Compound & Space group & Method & Remark & Result \\
\hline
hexagonal Ir-Zn compound IrZn$_{3}$ & P6$_{3}$/mmc, No. 194 & DFT (r2SCAN) & - & average Ir Bader charge -1.05 e; average Zn Bader charge 0.35 e \\
CuPt-ordered In$_{2}$AsP & - & r2SCAN with spin–orbit coupling & - & split-off energy Δ$_{so}$ 0.24 eV; spin splitting ΔE$_{VB}$ 0.00 meV; magnitude of the conduction-band spin splitting 0.00 meV \\
rhombohedral Zr-Cr-Co compound Zr$_{2}$CrCo$_{3}$ & R-3m, No. 166 & DFT (r2SCAN) & - & hyperbolic bandwidth 0.00 eV; average interband ε₂ between 800 and 2500 nm 48 \\
tetragonal Cs$_{2}$CuF$_{4}$ (cesium copper fluoride) & I4/mmm, No. 139 & DFT (r2SCAN) & - & calculated minimum direct band gap 3.00 eV \\
tetragonal Ca$_{2}$GeN$_{2}$ & P4$_{2}$/mbc, No. 135 & DFT (r2SCAN) & - & ε$_{1}$ at 633 nm 6.7; imaginary part of the dielectric function at 633 nm 1.8 \\
Mg2Cu3Au4 & C2/m & DFT (r2SCAN) & - & optical absorption per unit volume of a small spherical particle in water between 400 and 700 nm 25 μm²/μm³; optical absorption per unit volume of a small spherical particle in water between 700 and 1350 nm 1.5 μm²/μm³ \\
orthorhombic V-Zn compound V$_{5}$Zn & Cmmm, No. 65 & DFT (r2SCAN) & metallic, and in good metals electrons carry most of the heat & electronic thermal conductivity κ$_{e}$ at 300 K estimated using the Wiedemann-Franz law 16 W/m·K; Pugh's ductility index (B/G) 2.21; longitudinal wave speed c$_{L}$ 5.71 km/s; S-wave velocity V$_{S}$ 3.03 km/s; v$_{m}$ 3.39 km/s; Debye temperature T$_{D}$ 422 K; minimum lattice contribution to the thermal conductivity 1.1 W/m·K \\
orthorhombic Sc$_{2}$OSe$_{2}$ & Ibam, No. 72 & r2SCAN shifted to the HSE06 gap & - & calculated optical absorption onset relative to E$_{g}$ 1.32 eV; direct absorption edge (α = 10 μm⁻¹) 2.71 eV; direct contribution to the absorption coefficient at 589 nm 7.2 per μm; theoretical maximum power conversion efficiency of a 0.5 μm thick solar cell from direct absorption 4.3 % \\
orthorhombic Sc-Ag-Zn compound Sc$_{6}$Ag$_{5}$Zn & Immm, No. 71 & DFT (r2SCAN) & - & hyperbolic bandwidth 0.00 eV; average interband ε₂ between 800 and 2500 nm 16 \\
tetragonal Ba$_{2}$Ni$_{4}$Ga$_{3}$Si (barium nickel gallium silicide) & P-4m2, No. 115 & DFT (r2SCAN) & - & calculated energy gap 0.00 eV \\
cubic Pd$_{3}$CrS$_{4}$ (palladium chromium sulfide) & P-43m, No. 215 & DFT (r2SCAN) & - & EFG V$_{zz}$ (Cr) 0.00 ×10²¹ V/m²; EFG V$_{zz}$ (S) -5.15 ×10²¹ V/m²; η of the EFG at S 0.00; magnitude of C$_{Q}$(S) 8.64 MHz; highest S NQR frequency 4.32 MHz \\
tetragonal TiNbCu$_{2}$Ge$_{4}$ (titanium niobium copper germanide) & P4mm, No. 99 & DFT (r2SCAN) & - & Bader volume averaged over Ti sites 10.5 Å3; Bader volume averaged over Nb sites 14.6 Å3; Bader volume averaged over Cu sites 12.3 Å3; Bader volume averaged over Ge sites 17.5 Å3 \\
tetragonal Ni-Cu-Ga compound Ni$_{5}$Cu$_{2}$Ga & I4/mmm, No. 139 & DFT (r2SCAN) & - & L* value 85; a* value -1; b* coordinate in CIELAB colour space 5; colour coordinate C* (CIELAB) 5 \\
rhombohedral Ba-Pt-In compound BaPt$_{2}$In & R-3m, No. 166 & DFT (r2SCAN) & - & imaginary part of the dielectric constant due to interband transitions at 3 eV 8.6; imaginary part of the dielectric constant due to interband transitions at 5 eV 4.4 \\
monoclinic Ni-Pd-Pt compound Ni$_{8}$PdPt$_{6}$ & C2/m, No. 12 & DFT (r2SCAN) & - & net spin moment 0.63 μB per atom \\
tetragonal Ti-Co-Ga compound Ti$_{5}$CoGa$_{4}$ & P4/mmm, No. 123 & DFT (r2SCAN) & - & logarithmic volume derivative of the magnetic moment 3.69; bulk modulus −V(∂P/∂V) 127 GPa \\
orthorhombic Cs$_{2}$AgP (cesium silver phosphide) & Cmcm, No. 63 & hybrid DFT (HSE06) & - & calculated energy gap 1.58 eV \\
orthorhombic Fe-Pd-Pt compound Fe$_{6}$Pd$_{5}$Pt & Immm, No. 71 & DFT (r2SCAN) & - & cell volume per atom 13.7 Å³ per atom \\
tetragonal Ti$_{10}$CoSb$_{5}$ (titanium cobalt antimonide) & I422, No. 97 & DFT (r2SCAN) & - & logarithmic volume derivative of the magnetic moment 4.48; bulk modulus −V(∂P/∂V) 124 GPa \\
hexagonal Tb-Ni-Al compound TbNiAl & P-62m, No. 189 & DFT (r2SCAN) & - & imaginary part of the dielectric constant due to interband transitions at 0.5 eV 64; imaginary part of the dielectric constant due to interband transitions at 0.75 eV 54; imaginary part of the dielectric constant due to interband transitions at 1 eV 39; imaginary part of the dielectric constant due to interband transitions at 1.25 eV 25; imaginary part of the dielectric constant due to interband transitions at 1.5 eV 16; imaginary part of the dielectric constant due to interband transitions at 2 eV 20 \\
Sr2Pd4Bi3As & P-4m2 & DFT (r2SCAN) & - & formation energy per atom -0.65 eV/atom \\
tetragonal Ba-Ag-Au compound BaAg$_{3}$Au & I4mm, No. 107 & DFT (r2SCAN) & - & cell volume per atom 24.5 Å³ per atom \\
monoclinic ThSn$_{2}$F$_{8}$ (thorium tin fluoride) & C2/m, No. 12 & r2SCAN+rVV10 shifted to the HSE06 gap & - & direct absorption edge (α = 1 μm⁻¹) 5.76 eV; calculated optical absorption onset relative to E$_{g}$ 0.22 eV; direct absorption edge (α = 10 μm⁻¹) 5.88 eV; direct contribution to the absorption coefficient at 589 nm 0.00 per μm; theoretical maximum power conversion efficiency of a 0.5 μm thick solar cell from direct absorption 0.0 % \\
tetragonal Ca-Hf-Rh compound CaHf$_{4}$Rh$_{5}$ & P4/mmm, No. 123 & DFT (r2SCAN) & - & shear modulus G 46.4 GPa; E 124 GPa; Poisson's ratio σ 0.34; density 11.7 g cm⁻³; bulk modulus −V(∂P/∂V) 127 GPa; universal elastic anisotropy (A$_{U}$) 0.27 \\